DFT results

Q: What does PBEsol give for MnCo2Ge (space group P4/mmm)?
A: The B$_{0}$ is 221 GPa.

Task: estimate the PBEsol result for Al substituting for Ge in GeCr2VSe6 (space group R3) (1 in 4).
Answer: electronic DOS in a window of about ±0.4 eV centered on the Fermi energy 0.430 states/eV per atom, spin polarization near E$_{F}$ 68.93 %, total magnetization of the cell 29.14 Bohr magnetons and largest local magnetic moment (spin contribution) 2.828 Bohr magnetons

Q: What does LDA give for Zr incorporated on the Ta sublattice (site 3 of 3) in Mo4 Nb1 Ta3 (space group P4/mmm, #123) (substituted fraction x = 1/12)?
A: The electronic DOS in a window of about ±0.4 eV centered on the Fermi energy is 0.748 states/eV per atom.

Task: estimate the r²SCAN result for In substituting for Fe in Heusler FeCo2Ge (space group Fm-3m) (1 in 8).
Answer: substitutional energy 1.81 eV

Q: What does HSE06 give for Co incorporated on the Si sublattice (site 4 of 5) in SiC (silicon carbide) (space group P3m1, #156) (substituted fraction x = 1/20)?
A: The total magnetization of the cell is 1 Bohr magnetons and the largest local magnetic moment (spin contribution) is 1.688 Bohr magnetons.

Task: estimate the HSE06 result for Al4 As3 In1 P2 (space group Imm2, #44).
Answer: ΔH$_{f}$ -0.59 eV/atom

Task: estimate the r²SCAN+SOC result for Zr substituting for Y in YRhPtSi2 (space group Cmme) (1 in 6).
Answer: substitutional energy 1.10 eV

Q: What does r²SCAN give for Al incorporated on the Sn sublattice (site 3 of 3) in Ba1 S4 Sn3 (space group Pm, #6) (substituted fraction x = 1/12)?
A: The unit cell dimension a is 4.565 Å, the lattice parameter b is 4.055 Å, the lattice parameter c is 11.57 Å, the average of the 3 shortest interatomic distances from the doping site is 2.293 Å and the relative change in mean atomic volume is -1.088 %.